DFT results

* ScInSb6Se8Te4, nanosheet: GGA-PBEsol energy of mixing from ScSb3Se4Te2 and InSb3Se4Te2 as such sheets 2.624 meV/atom